{"formula": "amorphous oxide of Ga and Zn in the atomic ratio 1:5", "case": "O atom (bonded to 2 Ga and 2 Zn; to 2 Ga and 1 Zn without the defect; 3.68 Å from the defect) at an O vacancy holding one H (charge -1; as H on metal; the missing O was bonded to 1 Ga and 3 Zn; nearest metals Ga at 1.6 Å, Zn at 1.8 Å, Zn at 2.1 Å, Zn at 2.7 Å and Ga at 3.2 Å)", "xc": "r2SCAN", "remark": "such values missed their lab check; a learned potential made the glass; metals trap two of the electrons, and in HSE06 such forms are almost never as stable as charge +1", "electric quadrupole coupling constant C_Q of the O-17 nucleus [MHz]": -3.86, "η (EFG)": 0.64}
{"formula": "non-crystalline In–Ga–Zn oxide with [In]:[Ga]:[Zn] = 3:1:1", "case": "Zn atom (bonded to 4 O; 2.29 Å from the defect) at an O vacancy (charge 0; the missing O was bonded to 2 In and 2 Zn; nearest metals Zn at 1.5 Å, In at 1.9 Å, In at 2.3 Å, Zn at 2.3 Å and Zn at 3.5 Å)", "xc": "LAK on r2SCAN geometries", "remark": "such values missed their lab check; a learned potential made the glass; it may ionize in a larger cell", "C_Q (e²qQ/h) of ⁶⁷Zn [MHz]": 26.6}
{"formula": "α-quartz SiO2(0001) with 9.7 geminal silanols per nm², after adding 2.8 HF per nm²", "case": "one impact of a neutral 25 eV Ar atom, incident along the normal, aimed at a point 0.1 Å from the highest Si atom, on a line that passes 1.57 Å from H 1.6 Å above the top and 1.78 Å from O 1.6 Å above the top, slab at 0 K, at the moment of the greatest force on the projectile", "xc": "RPBE on r2SCAN geometries", "remark": "not checked against measurements; one trajectory, not a mean", "E_pot relative to the resting slab plus the isolated projectile [eV]": 10.13}
{"formula": "Ce-substituted Pbca ZrO2 (antipolar orthorhombic), Ce/(all cations) = 12.5%", "case": "lattice-matched to the polar phase's (001) plane under -2% biaxial strain, own minimum-energy orientation, cation disorder from a single Zr28Ce4O64 SQS", "xc": "HSE06 on r2SCAN+rVV10 geometries", "remark": "not checked against measurements", "film energy relative to the polar orthorhombic phase (Pca2_1) film [meV per formula unit]": -22.6}
{"formula": "the product complex of the gas-phase abstraction Al(N(CH3)2)3 + NH2 → Al(CH3NCH2)(N(CH3)2)2 + NH3", "case": "doublet", "xc": "ωB97X-D3(BJ)", "entropy relative to the separated reactants at 298 K and 1 bar [J/(mol K)]": -124.8, "Al···N separation in the additional bonding contact between the reactants [Å]": 2.05, "Mayer bond order of the extra aluminum–nitrogen bond connecting the two reactant fragments": 0.60, "total Hirshfeld charge of the reactant 1 fragment [e]": -0.13, "spin density summed over the first reactant's atoms": 0.99}
{"formula": "CHCN(ads) on RuAl(110) with Al/Ru termination", "xc": "rev-vdW-DF2", "d_C–N of the adsorbed species [Å]": 1.29}
{"formula": "the aqueous cleavage of the Si-Sb bond of Si(OH)3-SbH2 (a cluster model of antimony-doped silicon) by HF2⁻", "case": "3 further explicit waters, etchant at 1 mol/L, associative path", "xc": "ωB97M-V/SMD//B3LYP-D4", "remark": "this method missed its lab check", "in vacuo electronic energy contribution to the free energy of activation at 25 °C [kJ/mol]": -111.2, "continuum solvation correction ΔΔG_solv to the free-energy barrier at 25 °C [kJ/mol]": 90.3, "zero-point component ΔE_ZPE of the Gibbs activation energy at 25 °C [kJ/mol]": 15.6, "thermal contribution to the activation enthalpy (excluding zero-point energy) at 25 °C [kJ/mol]": -3.2, "entropic contribution (−TΔS‡) to the Gibbs free energy of activation at 25 °C [kJ/mol]": 61.7}
{"formula": "fluorinated wurtzite ZnO(10-10) slab, 11.9 F per nm²", "case": "surface Zn atom (bonded to O and 2 F, and to 2 F of the adsorbate; 2.6 Å below the adsorbate-free surface's top heavy atom) beside intact adsorbed MoF6, adsorbate coverage of 0.75 per nm²", "xc": "HSE06 ΔSCF on r2SCAN+rVV10 geometries", "remark": "its lab check passed, but had no case like this; the surface is metastable, as it has a lower form; partly dissociated, with a bond stretched by over 18%; its calibration, in a metal, may not carry over; at best metastable, as a reacted form is lower; a bond of the surface opens", "EB(Zn 2p3/2) (adsorbate-free surface E_vac = 0, calibrated to one experimental line) [eV]": 1029.42}
{"formula": "gas-phase conversion of SnCl4 to Sn(CH3S)Cl3 via protonolysis by CH3SH with release of HCl", "xc": "transition-state theory with Eckart tunneling on ωB97M-V//ωB97X-D3(BJ)", "remark": "this method missed its lab check on rates", "log10 P_rxn (per collision, T = 100 °C, high-pressure limit)": -12.5, "log10 P_rxn (per collision, T = 200 °C, high-pressure limit)": -10.9, "log10 P_rxn (per collision, T = 300 °C, high-pressure limit)": -9.8, "log10 P_rxn (per collision, T = 400 °C, high-pressure limit)": -9.0}
{"formula": "a shorted capacitor of polar (Pca21) Hf0.5Zr0.5O2 (001) between Ta-ended TaN(111) electrodes", "case": "8 cation planes thick, ordered alloy, rock-salt TaN strained to fit the film, abrupt single-domain model, polarization counted from cubic fluorite, with 1 O removed for each outermost cation at its top interface", "xc": "LDA on r2SCAN+rVV10 geometries", "remark": "not checked against measurements; an electrode reconstructed; such voltages were far off in lab checks, mostly with the wrong sign", "built-in bias from the top-minus-bottom electron barrier difference at zero electric displacement [V]": -0.33}
{"formula": "h-BN", "sg": "P63/mmc", "case": "interstitial H, net spin 0 μB at charge +1 and 1 μB at charge 0", "xc": "r2SCAN", "remark": "one charge is never the lowest (negative U); the carrier changes its orbital on the way; from an extrapolated curve; such barriers missed their lab check, and real ones can be far lower", "classical barrier for electron capture at charge state +1 (configuration-coordinate diagram) [eV]": 0.02}
{"formula": "amorphous oxide of In and Ga in the atomic ratio 1:5", "case": "In atom (bonded to 5 O at 2.03 to 2.28 Å), no defects, quench #7", "xc": "HSE06 on r2SCAN geometries", "remark": "such values missed their lab check, which had only other elements; a learned potential made the glass; the sign means little, as η is near 1", "C_Q (e²qQ/h) of ¹¹⁵In [MHz]": -312}
{"formula": "reaction ZrCpCl3* + H* → ZrCl3* + CpH* on Si-terminated ZrSi2(021) (axes c < a < b)", "xc": "harmonic transition-state theory on RPBE//rev-vdW-DF2", "remark": "the saddle is only one stage's, and another may be higher; DFT didn't follow the whole path", "log10 of the forward rate constant in site⁻¹ s⁻¹ at 200 °C and unit coverages": -8.1, "log10 of the forward rate constant in site⁻¹ s⁻¹ at 300 °C and unit coverages": -4.3, "log10 of the forward rate constant in site⁻¹ s⁻¹ at 400 °C and unit coverages": -1.5, "300 °C reverse rate constant per site at unit coverages, log10(k/s⁻¹)": 0.0}
{"formula": "Si dangling bond with three Si back-bonds in the near-interface region of Si(001) covered by HfO2", "case": "0.7 Å into the Si from interface 2, the lower (001) face of Si against HfO2, total charge 0, reaction: among the atoms of Si-H + HCl, a step that breaks Si-H, O-H and Hf-Cl and forms Si-Cl, Hf-Cl, Hf-H and H-H", "xc": "HSE06 + transition-state theory with a kT/h prefactor", "remark": "one path at one site in one model; a more direct path may be much lower; not checked against measurements", "base-10 logarithm of the zero-point-corrected forward rate in s⁻¹ at 125 °C": -5.5, "base-10 logarithm of the zero-point-corrected forward rate in s⁻¹ at 400 °C": 2.3, "common logarithm of the zero-point-corrected back-reaction rate in s⁻¹ at 125 °C": -7.5, "common logarithm of the zero-point-corrected back-reaction rate in s⁻¹ at 400 °C": 1.1}
{"formula": "amorphous oxide of Ga and Zn in the atomic ratio 1:2", "case": "O atom (neighbours Zn at 1.92 Å (which has 4 O), Zn at 1.93 Å (4 O), Zn at 2.02 Å (3 O), Zn at 2.06 Å (5 O); 3.53 Å from the defect) at an O vacancy (charge 0; the missing O was bonded to 1 Ga and 3 Zn; nearest metals Zn at 1.7 Å, Zn at 1.8 Å, Zn at 1.9 Å, Ga at 3.0 Å and Zn at 3.2 Å)", "xc": "LAK on r2SCAN geometries", "remark": "such values missed their lab check; a learned potential made the glass; includes a lasting rearrangement of the glass", "electric quadrupole coupling constant C_Q of the O-17 nucleus [MHz]": -1.68, "η (EFG)": 0.65}
{"formula": "amorphous Ga-Zn oxide (Ga:Zn = 2:1)", "case": "O atom (neighbours Ga at 1.92 Å (which has 4 O), Ga at 1.98 Å (3 O), Ga at 2.03 Å (5 O), Zn at 2.18 Å (4 O); 2.8 Å from the defect) at interstitial H (charge -1; as H on metal; nearest metals Ga at 1.5 Å, Ga at 3.3 Å, Zn at 3.3 Å, Ga at 3.3 Å and Ga at 3.4 Å)", "xc": "r2SCAN", "remark": "not checked against measurements; a learned potential made the glass; usually not the lowest form at this charge; includes a lasting rearrangement of the glass; without the cell's charged background, about 0.2 eV higher per unit of positive charge; with the core hole its sign may differ", "initial-state O 1s core-level binding energy shift relative to the O average in the defect-free film [eV]": 0.94, "initial-state O 1s core-level shift (CLS) from the same atom's binding energy in the pristine structure [eV]": 0.80}
{"formula": "zinc blende GaAs", "case": "Ir(Ga) center, charge state +1, 1 unpaired electron, free-carrier scattering neglected, defect concentration 1 × 10²⁰ cm⁻³", "xc": "HSE06 (partly with r2SCAN force constants) + T-matrix and Boltzmann transport", "remark": "the same calculation in r2SCAN missed its lab check on dopants that give free carriers; the defect's scattering is probably a little low; leaves out scattering by the defect's spin or reorientation; rough, as its electronic state depends on the k-points", "kL (T = 300 K, boundary scattering length 20 nm) [W m-1 K-1]": 5.15, "kL (T = 300 K, boundary scattering length 100 nm) [W m-1 K-1]": 8.79, "kL (T = 300 K, boundary scattering length 1000 nm) [W m-1 K-1]": 11.7}
{"formula": "gas-phase ion-pair formation e⁻ + HNsBu2 → CH3CH2CH(CH3)NH⁺ (rearranged) + CH3CHCH2CH3⁻ + e⁻", "case": "parent molecule: di-sec-butylamine", "xc": "CCSD(T)//ωB97X-D3(BJ)", "remark": "not checked against measurements", "reaction threshold energy from thermochemistry at 0 K [eV]": 8.38}
{"formula": "added Al atom in a-La2Hf2O7", "case": "Fermi level at the middle of the band gap", "xc": "HSE06 on r2SCAN geometries", "remark": "not checked against measurements; a learned potential made the glass", "most stable charge state [e]": 3}
{"formula": "hydroxylated α-Al2O3(0001), with 15.3 bridging OH per nm²", "case": "surface O atom (bonded to H and Al, and to Al of the adsorbate; donating an H bond to O; 0.2 Å above the adsorbate-free surface's top heavy atom) beside the adsorbed product of the step O-AlMe2* + H2O2 → O-AlMe(OMe)* + H2O (earlier: AlMe3 monomer binds at O-H and loses Me as CH4), coverage 0.73 per nm²", "xc": "r2SCAN on r2SCAN+rVV10 geometries", "remark": "the product may have lower forms", "ground-state Bader charge of O [e]": -1.56, "net Bader charge of the core-ionized oxygen atom, core-hole charge included [e]": -0.94}
{"formula": "the reaction Si2H6* → SiH3SiH2* + H* on Si-terminated IrSi(011) (axes b < a < c) precovered with 7.6 Si per nm²", "case": "1.57 nm² cell", "xc": "rev-vdW-DF2", "remark": "this method missed its lab check on clean surfaces' barriers", "activation energy (Ea) relative to the adsorbed reactant state [eV]": 0.15, "reverse activation energy relative to the separately adsorbed products [eV]": 1.17, "apparent activation energy relative to the gas-phase reactant [eV]": -0.30}
{"formula": "zero-bias MIM junction of FE HfO2(111) (Pca2_1) with Ru(0001) on both sides", "case": "6 cation planes thick, hcp Ru strained to fit the film, abrupt single-domain model, polarization counted from cubic fluorite, with 1/2 O added and 1/2 H added for each outermost cation at its top interface, polarized away from the top interface", "xc": "HSE06 band edges on the r2SCAN+rVV10 line-up", "remark": "this method missed its lab check", "Schottky barrier for electrons ΦBn (P away from the contact) [eV]": 2.98, "electron barrier height for polarization directed toward the interface [eV]": 2.78, "hole Schottky barrier height with polarization pointing away from the interface [eV]": 3.12, "p-type Schottky barrier with polarisation pointing towards the interface [eV]": 3.32}
{"formula": "layered hexagonal (held flat) GaN with In on 8.33% of the cation sites", "case": "clamped to the wurtzite phase's (0001) plane at +3% biaxial strain, one quasi-random Ga44In4N48 cell", "xc": "LDA", "remark": "not checked against measurements", "lattice parameter a [Å]": 3.277, "c-axis length [Å]": 4.788}
{"formula": "the reaction CH3C(CH2)O* + O* → CH3C(CH)O* + OH* on W(110)", "xc": "harmonic transition-state theory on rev-vdW-DF2", "remark": "this method missed its lab check on barriers", "log10 of the forward rate constant in site⁻¹ s⁻¹ at 200 °C and unit coverages": -0.1, "log10 of the forward rate constant in site⁻¹ s⁻¹ at 300 °C and unit coverages": 2.2, "log10 of the forward rate constant in site⁻¹ s⁻¹ at 400 °C and unit coverages": 3.8, "300 °C reverse rate constant per site at unit coverages, log10(k/s⁻¹)": 8.0}
{"formula": "Al3YN4", "sg": "Cm", "case": "Rh(Y) center, chemically ordered alloy", "xc": "DD-RSH-CAM", "nearest-neighbour distance dNN of Rh (neighbour: N), charge +4 [Å]": 1.83, "off-center displacement of Rh (charge state +4) [Å]": 0.45, "nearest-neighbour distance dNN of Rh (neighbour: N), charge +2 [Å]": 1.86, "off-center displacement of Rh (charge state +2) [Å]": 0.02, "nearest-neighbour distance dNN of Rh (neighbour: N), charge +1 [Å]": 1.92, "off-center displacement of Rh (charge state +1) [Å]": 0.05}
{"formula": "dissociation of adsorbed SiH2F2 into adsorbed SiHF2 and H on Rh(211)", "xc": "harmonic transition-state theory on optB88-vdW//rev-vdW-DF2", "remark": "the same calculation in rev-vdW-DF2 missed its lab check on barriers; it probably has a faster way to split; no saddle, as the path falls straight to the products; a reactant or product has no intact minimum; further bonds break past the saddle", "300 °C reverse rate constant per site at unit coverages, log10(k/s⁻¹)": 13.1}
{"formula": "monoclinic ZrO2", "sg": "P21/c", "case": "Nb on Zr's site, charge 0, spin 1/2, about C1 symmetry, nucleus: Zr with 7 O at 2.04 to 2.28 Å, 3.32 Å from the atom with the most spin", "xc": "PBEsol on HSE06 geometries", "spin-up minus spin-down electron count in the atom's Voronoi cell [electrons]": 0.001}
{"formula": "BeTe", "sg": "F-43m", "case": "stretched along [110], otherwise unconstrained", "xc": "r2SCAN", "dilatation at 1% applied strain in tension [%]": 0.6, "dilatation at 2.5% applied strain in tension [%]": 1.5, "dilatation at 5% applied strain in tension [%]": 2.8, "dilatation at 7.5% applied strain in tension [%]": 4.1, "dilatation at 10% applied strain in tension [%]": 5.4, "dilatation at 12.5% applied strain in tension [%]": 6.6}
{"formula": "InAs (110) surface, otherwise clean", "case": "reaction H2(g) + Cl* → H* + HCl(g) (exchange with a surface group; the molecule's H atom bonds to the surface group's Cl atom, and the rest of the molecule stays on the surface) at a surface In atom, next to an H-covered As atom, in-plane cell area 1.57 nm²", "xc": "ωB97M-V//r2SCAN+rVV10", "remark": "not checked against measurements; a lower path may exist", "activation barrier relative to the adsorbed state [eV]": 1.92, "ΔE‡ measured from the infinitely separated reactants [eV]": 1.77, "barrier for the back reaction of the adsorbed products [eV]": 0.73}
{"formula": "cyclo[CH(SiI2)CHCHCHCH]* → cyclo[CH(SiI)CHCHCHCH]* + I* on Si/Ti-terminated Ti5Si3(0001)", "xc": "rev-vdW-DF2", "remark": "not checked against measurements; the surface itself rearranges; the program warned about an electronic state", "energy change of the surface reaction, each species adsorbed on its own [eV]": -1.56}
{"formula": "C-type La2O3", "case": "K(i) center, μi = μi(pure element) for every species", "xc": "HSE06", "remark": "a lower state may be missing; not checked against measurements", "formation energy with the Fermi level at midgap [eV]": 1.45, "energetically most favorable charge state, Fermi level halfway between VBM and CBM [e]": 1, "defect formation energy at the valence band maximum (q = +1) [eV]": -1.02}
{"formula": "pristine copper (110) substrate", "case": "Cl atom (bonded to 2 Cu of the surface) of the adsorbed product of the step SiH2Cl2 → SiH2Cl* + Cl*, adsorbate coverage of 0.93 per nm²", "xc": "r2SCAN on r2SCAN+rVV10 geometries", "remark": "the product may have lower forms", "ground-state Bader charge of Cl [e]": -0.56, "net Bader charge of the core-ionized chlorine atom, core-hole charge included [e]": -0.01, "increase in the adsorbate's Bader electron population with the core hole (an overestimate of the charge transfer)": 0.50}